First-principles data

Formula & Space group & Case & Theory & Result \\
\hline
AgAlSnTe4 & I-4 & - & HSE06 & HSE06 lattice thermal conductivity in the a direction at 300 K from the phonon BTE 2.16 W m-1 K-1; κ_lat along the b axis at 300 K from the phonon Boltzmann equation in HSE06 2.16 W m-1 K-1; BTE-predicted c-direction phonon thermal conductivity κph at 300 K in HSE06 2.54 W m-1 K-1; Λ at κ_cum/κL = 0.5 (HSE06 phonon BTE, 300 K) 75.9 nm; mean lattice contribution to the thermal conductivity at 300 K with all elements monoisotopic (Boltzmann equation, HSE06) 2.31 W m-1 K-1; τ_4ph⁻¹/τ_tot⁻¹ for heat-carrying phonons at T = 300 K (HSE06, Boltzmann equation) 17.4 % \\
Cr3Mo(2 2 1) surface & Cmcm & no spin & LDA & surface energy σ 3.42 J m⁻² \\
Sc4GeTe3 & Cmmm & - & r2SCAN & width of the photon-energy range with indefinite permittivity 0.00 eV; chroma √(a*² + b*²) 6; CIELAB lightness 66; red–green coordinate a* 3; CIELAB yellow-blue coordinate b* 6; minimum plasma energy over polarizations 3.05 eV \\
Mg2O8Ru3 & C2/m & - & r²SCAN+U & calculated Eg^dir 1.46 eV \\
AlN2Ti3 MAX phase & - & - & r²SCAN, quasi-harmonic to first order & mean linear thermal expansion coefficient at 300 K from r2SCAN 7.5 ppm/°C; average linear thermal expansion coefficient from 300 to 1000 K calculated with r2SCAN 8.9 ppm/°C; mode-averaged Grüneisen parameter at 300 K calculated with the r²SCAN functional 1.53; αV BT (300 K, r²SCAN) 4.18 MPa/K \\
MgO4Zn3 & Cm & - & r2SCAN & optical dielectric constant 3.81; lowest optical phonon frequency at Γ 102 cm^-1; highest Γ-point phonon frequency including LO–TO splitting 632 cm^-1 \\
Ba2O9Ti5 & P4/mmm & - & r²SCAN+rVV10 & current spin polarisation (positive for majority spin) -19 %; √⟨v_F²⟩ 2.01 10⁵ m/s; smallest principal plasma frequency 1.05 eV; ρ × λ 57.7 10⁻¹⁶ Ω m²; ρ × λ (best axis) 48.1 10⁻¹⁶ Ω m²; ρ0λ along the worst transport axis 96.3 10⁻¹⁶ Ω m² \\
Ir8Sr3Y & P-4m2 & - & r2SCAN & ΔHf -0.47 eV/atom \\
CdGaAlSe4 & I-4 & (211) surface & r2SCAN & surface energy σ 0.51 J m⁻² \\
Au3Pt2Y & P-62m & - & r2SCAN & rigidity modulus 41 GPa; Young's modulus 111 GPa \\
CaO4Sr3 & Pm-3m & temperature: 300 & self-consistent phonons (a learned potential corrected by r²SCAN, on DFT's structure as the potential relaxed it when warm) & SCPH lowest static phonon frequency of the superlattice at 300 K with an interatomic potential corrected to the r2SCAN level 72 cm^-1; SCPH static frequency of the lowest cell-doubling phonon at 300 K with an r2SCAN-corrected MLIP 92 cm^-1; static-limit frequency of the softest q = 0 optical phonon at 300 K from SCPH with a machine-learned force field corrected to r²SCAN 121 cm^-1; SCPH static frequency of the lowest Γ-point optical mode (if polar) at 300 K with an r2SCAN-corrected MLIP 121 cm^-1; anharmonicity measure σ including zero-point motion at 300 K from SCPH with an r2SCAN-corrected potential 0.25; volume at 300 K from SCPH with an r2SCAN-corrected machine-learned potential 16.64 Å3/atom \\
As3Ge3K & Pnma & - & r2SCAN & rigidity modulus 15 GPa; Young's modulus 36 GPa \\
Fe4Si2Zr & Pnnm & - & r2SCAN & calculated band gap 0.00 eV \\
Bi2Fe4O9 & Pbam & gap: own, wavelength: 700, thickness: 200 & r²SCAN+U with independent particles and r²SCAN+U's gap, at long wavelengths & n(0) (IPA) 2.31; static birefringence Δn (IPA) 0.058 \\
AlNaS2 & I-42d & - & HSE06+D3 & average volume per atom 21.3 Å3/atom \\
CrP2Se6 & R3 & - & r2SCAN & magnetic moment per atom 0.22 μ_B/atom \\